GGA-PBEsol run on cubic MgCa2Li (space group No. 225), under biaxial strain of -1.5% in the (001) plane, other dimensions fixed finished: density of states N(E) averaged over approximately EF ± 0.2 eV = 1.091 states/eV per atom, mean magnitude of the group velocity on the Fermi surface = 4.323 10⁵ m/s